Simulation summary

MS-PBEl predicts that ordered In0.5Ga0.5Ag3 in P4/mmm has a cell volume per atom of 17.5 A^3/atom. r²SCAN predicts that the neutral point defect V_Co in dicobalt nitride (Co2N) in Pbcn (24-atom simulation cell) has an average DOS within approximately ±0.4 eV of the Fermi level of 0.860 states/eV per atom. r²SCAN gives SrMgSi4 (strontium magnesium silicide) in P6/mmm a cell volume per atom of 19.5 A^3/atom. vdW-DF-cx gives a (100) slab of Ir-Pd compound IrPd3 in I4/mmm (5.8 Å slab) an average DOS within approximately ±0.2 eV of the Fermi level of 1.906 states/eV per atom. DD-r²SCANH gives ordered WS1.5Se0.5 in R3m a computed band gap of 1.35 eV. r²SCAN gives a (101) slab of Ca-Cu-Zn compound CaCu4Zn4 in I4/m (7.6 Å slab) an average nearest-neighbor distance of 2.484 Å, a z_max − z_min of the slab's atomic positions of 5.970 Å and a closest atom–atom distance of 2.381 Å. Measurements on V3Si (Pm-3n) find a formation enthalpy of -154.9 kJ/mol (cubic). MS1 gives A15 V3Si in Pm-3n a ΔHf of -0.42 eV atom⁻¹. DFT-LDA gives PtGeSb in P2_1/c (remark: doubtful: it includes the strain energy of another functional's geometry) a ΔHf of -0.40 eV atom⁻¹. LDA+U predicts that the point defect Ag_Mg in wolframite-type magnesium tungstate in P2/c (1 in every 4 substituted) (remark: doubtful: the moment doesn't fit the electron count, so bands are partly filled on this k-mesh) has a net μ_spin per cell of 0.724 μ_B and a maximum site-projected spin moment of 0.305 μ_B. r²SCAN+D3(BJ) predicts that the (100) surface of Ga3AlBAs5 in Imm2 (7.7 Å film) has a surface energy γ of 0.87 J/m². GGA-PBEsol gives the point defect Al_Co (6-fold site) in Ti4Co7Ge6 (titanium cobalt germanide) in Im-3m (1 in every 14 substituted) an average DOS within approximately ±0.4 eV of the Fermi level of 0.826 states/eV per atom. HSE predicts that a (001) slab of V-Mo compound V2Mo13 in P-1 (12.7 Å slab) has a computed band gap of 0.00 eV. MACE-MPA-0 (machine-learned potential) gives a (110) slab of Co-Cu-Al compound CoCu2Al2 in I4mm (4.2 Å slab) a surface energy γ of 1.31 J/m². GGA-PBEsol predicts that a (101) slab of Y-Sc-In compound Y2ScIn2 in P4/mbm (7.6 Å slab) has a surface energy γ of 1.31 J/m². PET-MAD-S 1.6 (machine-learned potential) predicts that the neutral point defect V_Al in Mg-Y-Au-Al compound MgYAu4Al2 in R-3m (32 atoms per supercell, pure elements as reference) has an E_f of 1.44 eV. GGA-PBEsol gives the point defect F_O (site 1 of 2) in Nb4O5 (niobium oxide) in P4_2/nmc (1 in every 20 substituted) a substitutional energy of 0.13 eV. DFT-LDA gives the Sr-Ca-Au-Al compound SrCaAuAl in Amm2 an average DOS within approximately ±0.2 eV of the Fermi level of 0.848 states/eV per atom and an average vF of 4.063 10⁵ m/s. GGA-PBEsol gives the neutral point defect O_i in ordered Sc0.125In0.125Al0.75N in P3m1 (48 atoms per supercell, pure elements as reference) an E_f of 0.10 eV. HSE gives a neutral Ti vacancy (next to 10 Pd and 2 Ti) in Ti3Pd5 in Ibam (32-atom cell) an average DOS within approximately ±0.4 eV of the Fermi level of 0.507 states/eV per atom. GGA-PBEsol predicts that the point defect Sn_Sb (site 2 of 4) in ordered Ga0.125Al0.875As0.5Sb0.5 in R3m (1 in every 12 substituted) has a substitutional energy of 0.69 eV. HSEsol predicts that the (001) surface of TaNiGe in Pnma (7.1 Å film) has a computed band gap of 0.00 eV. rev-vdW-DF2 gives the (001) surface of Au5Ag6Cu in Immm (6.0 Å film) a WF of 4.93 eV. GGA-PBEsol gives NaMoO2 (sodium molybdenum oxide) in P-1 an average DOS within approximately ±0.4 eV of the Fermi level of 0.017 states/eV per atom. GGA-PBEsol predicts that the point defect Pb_Ge in copper germanium telluride (Cu2GeTe3) in Cc (1 in every 6 substituted) has a substitutional energy of 0.19 eV.